When a neutral V_Ga center (next to 2 As and 2 P) in orthorhombic Ga3Al2P4As (space group #44) (30-atom supercell) is calculated with optB88-vdW (remark: doubtful), the net magnetic moment of the simulation cell (spin only) is 0.444 Bohr magnetons and the largest single-site spin moment (m_max) is 0.116 Bohr magnetons.